| Formula | Space group | Theory | Result |
|---|---|---|---|
| SrP3 | C2/m | r²SCAN | interband ε2 (0.5 eV) 1.0; interband ε2 (0.75 eV) 0.87; interband ε2 (1 eV) 1.0; interband ε2 (1.25 eV) 1.5; interband ε2 (1.5 eV) 2.1; interband ε2 (2 eV) 4.3 |
| monoclinic Na3Cu(NO3)(P2O7)·3H2O | P2_1/m, monoclinic | r2SCAN shifted to the HSE06 gap | onset of direct absorption at 1 per μm 4.52 eV; calculated onset above band gap 0.01 eV; onset of direct absorption at 10 per μm 4.55 eV; direct absorption at 589 nm 0.00 per μm; efficiency of an ideal solar cell 0.5 μm thick by direct absorption 0.0 % |
| CaCd3O4 | Cmmm | r²SCAN | formation energy -1.76 eV/atom |
| triclinic C30H32N2 | P-1, triclinic | HSE06 | calculated least direct gap 4.72 eV; calculated band gap with spin-orbit coupling 4.58 eV |
| monoclinic K3Po2 | C2/c, monoclinic | r2SCAN+rVV10 | volume 39.8 Å³/atom |
| Na6VO5Br | F-43m | r²SCAN | mean electron effective mass 11.00 m_e |
| monoclinic PtCeSr2O6 | C2/m, monoclinic | r2SCAN shifted to the HSE06 gap | refractive index at 589 nm (along b) 2.28; refractive index at 589 nm (at 11° from a) 2.30; refractive index at 589 nm (at 24° from c) 2.33 |
| orthorhombic YCaSi4 | Immm, orthorhombic | r²SCAN | interband ε2 (0.5 eV) 78; interband ε2 (0.75 eV) 61; interband ε2 (1 eV) 47; interband ε2 (1.25 eV) 34; interband ε2 (1.5 eV) 27; interband ε2 (2 eV) 13 |
| monoclinic SnCdSbAs | Cc, monoclinic | r2SCAN+rVV10 | elastic constant (C44) 30.9 GPa; elastic constant (C55) 30.9 GPa; elastic constant (C66) 14.9 GPa; elastic constant (C15) -0.1 GPa; elastic constant (C25) 1.0 GPa; elastic constant (C35) -0.4 GPa |
| monoclinic NbSc2 | C2/m, monoclinic | r²SCAN | electrons per atom (filled shells, Sc 3d) 1.8; band centre from the Fermi level (filled shells, Sc 3d) -1.11 eV; electrons per atom (filled shells, Nb 4d) 4.5; band centre from the Fermi level (filled shells, Nb 4d) -1.46 eV |
| trigonal CdPb2I6 | P-31m, trigonal | r2SCAN+SOC | valence spin splitting 0.00 meV; valence spin splitting coefficient α 0.00 eV Å; conduction spin splitting 0.00 meV; conduction spin splitting coefficient α 0.00 eV Å |
| orthorhombic RuTi3 | Immm, orthorhombic | r²SCAN | formation energy -0.43 eV/atom |